First-principles data

Sn3AlIr4Y2 (P-4m2, tetragonal) by r2SCAN -> colour parameter L* 75, colour parameter a* -2, CIELAB b* (+ yellow, − blue) 2, C*ab 3
Rh3PaH (Pm-3m, cubic) by r2SCAN -> colour parameter L* 71, colour parameter a* -2, CIELAB b* (+ yellow, − blue) -5, C*ab 5